## amorphous In-Ga-Zn-O (In:Ga:Zn = 2:3:1), O atom (bonded to 1 In, 1 Ga and 1 Zn at 1.84 to 2.07 Å), defect-free, quenched sample 8
r2SCAN with semicore states results
remark: such values missed their lab check; a learned potential made the glass
¹⁷O C_Q: 5.66 MHz

## Ga-Zn-O in the amorphous phase (Ga:Zn at. ratio 1:1), O atom (bonded to 1 Ga and 3 Zn; 3.68 Å from the defect) at an O vacancy with one H 2.2 Å away (charge -1; as H on metal; the missing O was bonded to 1 Ga and 3 Zn; the metals nearest to the vacant site are Ga at 1.5 Å, Zn at 1.7 Å, Zn at 1.8 Å, Zn at 2.0 Å and Ga at 3.3 Å)
HSE06 on r2SCAN geometries results
remark: such values missed their lab check; a learned potential made the glass; metals trap two of the electrons
¹⁷O C_Q: 1.69 MHz

## Ga₂O₃ in the amorphous state, O atom (bonded to 3 Ga; 3.54 Å from the defect) at an O vacancy holding two H (charge +2; as one H on metal and a hydroxyl; the missing O was bonded to 3 Ga; nearest metals Ga at 1.9 Å, Ga at 2.3 Å, Ga at 2.5 Å, Ga at 2.7 Å and Ga at 2.9 Å)
LAK on r2SCAN geometries results
remark: such values missed their lab check; a learned potential made the glass
¹⁷O C_Q: 6.44 MHz

## In-Ga-O in the amorphous phase (In:Ga at. ratio 1:5), O atom (bonded to 1 In and 2 Ga; 1.76 Å from the defect) at interstitial H (charge +1; as a hydroxyl; nearest metals Ga at 2.3 Å, Ga at 2.5 Å, Ga at 2.7 Å, In at 2.9 Å and In at 3.1 Å)
LAK on r2SCAN geometries results
remark: such values missed their lab check; a learned potential made the glass
¹⁷O C_Q: 3.90 MHz

## In-Ga-O in the amorphous phase (In:Ga at. ratio 2:1), O atom (bonded to 3 In and 1 Ga; 3.74 Å from the defect) at an O vacancy holding one H (charge -1; as H on metal; the missing O was bonded to 2 In and 1 Ga; nearest metals Ga at 1.5 Å, In at 2.0 Å, In at 2.6 Å, In at 3.2 Å and Ga at 3.2 Å)
LAK on r2SCAN geometries results
remark: such values missed their lab check; a learned potential made the glass; it may ionize in a larger cell; metals trap two of the electrons, and in HSE06 such forms are almost never as stable as charge +1; the sign means little, as η is near 1
¹⁷O C_Q: 2.26 MHz

## Ga-Zn-O in the amorphous phase (Ga:Zn at. ratio 1:2), O atom (bonded to 4 Zn; 2.93 Å from the defect) at an O vacancy (charge +2; the missing O was bonded to 1 Ga and 3 Zn; nearest metals Zn at 2.3 Å, Zn at 2.4 Å, Zn at 2.7 Å, Ga at 3.0 Å and Ga at 3.5 Å)
LAK on r2SCAN geometries results
remark: such values missed their lab check; a learned potential made the glass
¹⁷O C_Q: 1.03 MHz

## amorphous In-Ga-Zn oxide (In:Ga:Zn = 2:1:2), O atom (bonded to 3 In and 1 Zn; 3.17 Å from the defect) at an O vacancy (charge +2; the missing O was bonded to 2 In and 1 Zn; nearest metals In at 2.2 Å, In at 2.3 Å, Zn at 2.5 Å, Zn at 2.9 Å and Ga at 3.5 Å)
LAK on r2SCAN geometries results
remark: such values missed their lab check; a learned potential made the glass
¹⁷O C_Q: 2.23 MHz

## Ga-Zn-O in the amorphous phase (Ga:Zn at. ratio 2:1), O atom (bonded to 2 Ga and 1 Zn at 1.86 to 1.95 Å) (the lower in coupling of 2 such), defect-free, quenched sample 5
LAK on r2SCAN geometries results
remark: such values missed their lab check; a learned potential made the glass
¹⁷O C_Q: 5.25 MHz